DFT results

We ran r²SCAN on F_i in amorphous InGaZnO4 with a low mass density of 5.24 g/cm³ (at a site where it rests at charge -1 as a fluoride ion, with F bonded to Ga at 2.00 Å, In at 2.13 Å, Fermi level at the conduction band minimum, against ½F2) (remark: a learned potential made the glass; not checked against measurements; one site in one model) and found that its defect formation energy E^f[X^q] for q = -1 is -3.50 eV.